When an O atom (bonded to 3 In and 1 Ga; 2.68 Å from the defect) at an O vacancy (charge +2; the missing O was bonded to 2 In, 1 Ga and 1 Zn; nearest metals Ga at 2.2 Å, In at 2.3 Å, In at 2.6 Å, Zn at 3.7 Å and Zn at 3.7 Å) in amorphous InGaZnO4 of low density (5.53 g/cm³) is calculated with DFT-r2SCAN (remark: such values missed their lab check; a learned potential made the glass; includes a lasting rearrangement of the glass), the ¹⁷O quadrupolar coupling constant C_Q is -3.00 MHz and the EFG asymmetry parameter η is 0.53.